Calculated properties

Task: estimate the r2SCAN result for hafnium silicon oxide glass (Hf0.89Si0.11O2) (remark: a learned potential made the glass).
Answer: static dielectric constant 17.533

Task: estimate the r2SCAN result for amorphous In93W7 oxide (remark: a learned potential made the glass).
Answer: static dielectric constant 16.872

Q: What does r2SCAN give for Ge–Te–Se glass (36 at.% Ge, 39 at.% Te and 25 at.% Se) (remark: a learned potential made the glass)?
A: The static dielectric constant is 19.891.

Task: estimate the r2SCAN result for Si-Al-O-N glass (cation ratio Si:Al = 55:45, N/(N+O) = 0.46) (remark: a learned potential made the glass).
Answer: static dielectric constant 7.506